Simulation summary

crystal, symmetry, theory, c13 [GPa], c33 [GPa], c44 [GPa], VRH Poisson's ratio
Sb1 Sc1 Se2 Te1, R3m, PBE+D3(BJ), 19.14, 52.72, 19.94, 0.252